| Compound | Space group | System | Functional | Surface energy per unit area [J m⁻²] |
|---|---|---|---|---|
| BaBe2N2(101) | I4/mcm | 9.3 Å film | r2SCAN meta-GGA | 0.99 |